1. amorphous Al2O3 with 7.2 OH per nm², MoO2Cl2 adsorbed on a full inhibitor layer of butyl(dimethylamino)dimethylsilane (bound by SiMe2(nBu)(NMe2) + H* → SiC6H15* + C2H7N; 2.7 per nm²), 1.11 nm² cell: rev-vdW-DF2//r2SCAN+rVV10 (remark: not checked against measurements; one patch of a glass that a learned potential made; the slab has a lower form) E_ads of the molecule (negative = bound) -0.37 eV
2. a-SiO2 with 4.1 F/nm², MoCl5 adsorbed, simulation cell cross-section 1.45 nm²: optB88-vdW//r2SCAN+rVV10 (remark: not checked against measurements; one patch of a glass that a learned potential made; the slab has a lower form) E_ads of the molecule (negative = bound) -0.83 eV
3. clean Ru(0001), tetrakis(ethylmethylamido)hafnium adsorbed on a full inhibitor layer of 3-hexyne (bound by hexyne → C6H9* + ½ H2; 3.2 per nm²), simulation cell cross-section 1.57 nm²: r2SCAN+rVV10 (remark: not checked against measurements) E_ads of the molecule (negative = bound) -0.85 eV
4. clean W(110), MoO2Cl2 adsorbed on a full inhibitor layer of bis(dimethylamino)dimethylsilane (bound by SiMe2(NMe2)2 → SiC4H12N* + C2H6N*; 1.3 per nm²), less one molecule per cell,, simulation cell cross-section 1.48 nm²: rev-vdW-DF2//r2SCAN+rVV10 (remark: not checked against measurements) E_ads of the molecule (negative = bound) -4.00 eV
5. amorphous Si3N4 film surface with NH2 and NH site densities of 4.3 and 4.3 nm⁻², respectively, bis(ethylcyclopentadienyl)ruthenium adsorbed on a full inhibitor layer of methanesulfonic acid (bound by MeSO3H + NH2* → CH3SO3* + NH3; 3.4 per nm²), less one molecule per cell,, simulation cell cross-section 1.16 nm²: HSE06-D3(BJ)//r2SCAN+rVV10 (remark: not checked against measurements; one patch of a glass that a learned potential made; the slab has a lower form) E_ads of the molecule (negative = bound) -0.98 eV
6. a-HfO2 with an OH site density of 6.7 sites/nm², H2 adsorbed on a full inhibitor layer of bis(dimethylamino)dimethylsilane (bound by SiMe2(NMe2)2 + H* → SiC4H12N* + C2H7N; 1.7 per nm²), simulation cell cross-section 1.19 nm²: HSE06-D3(BJ)//r2SCAN+rVV10 (remark: r2SCAN+rVV10 missed its lab check on layers' densities and losses; one patch of a glass that a learned potential made) E_ads of the molecule (negative = bound) -0.08 eV